| compound | space group | theory | remark | E_form [eV atom⁻¹] |
|---|---|---|---|---|
| SrCa2S3 | P-3m1 | HSE06 | doubtful: it includes the strain energy of another functional's geometry | -2.29 |
| NbW2Si6 | C222 | N12 | - | -0.64 |
| ZrFe2Ga | Fm-3m | MACE-MPA-0 (machine-learned potential) | - | -0.19 |
| Nb2Ag | I4/mmm | PET-OMAD-S (machine-learned potential) | - | 0.15 |
| ordered FrMg0.5Zn0.5I3 | P-3m1 | PBEsol | - | -1.26 |
| Ta3ZrVN5 | P3m1 | LDA | doubtful: it includes the strain energy of another functional's geometry | -1.80 |
| Y3InO | Pm-3m | PBEsol | - | -1.55 |
| ordered GeS0.75Se0.25 | P4/mmm | MACE-MPA-0 (machine-learned potential) | - | -0.20 |
| Co2Sn3Si | Pn-3m | PBEsol | - | -0.11 |
| SrAlGaS2Se2 | Ama2 | PBEsol+D3(BJ) | doubtful: it includes the strain energy of another functional's geometry | -1.26 |
| Sn2GeS2Se4 | P3m1 | LDA | doubtful: it includes the strain energy of another functional's geometry | -0.28 |
| ordered Mg0.75Cd0.25O | Pmm2 | optB86b-vdW | doubtful: it includes the strain energy of another functional's geometry | -2.40 |